- GeSi8As7 (P2/m): r²SCAN density 3.50 g/cm³, energy above competing phases 28 meV/atom, cohesive energy 3.91 eV/atom
- BaCaIn4As2P2 (P-3m1): r²SCAN+rVV10 density 5.20 g/cm³, energy above competing phases 20 meV/atom, cohesive energy 3.59 eV/atom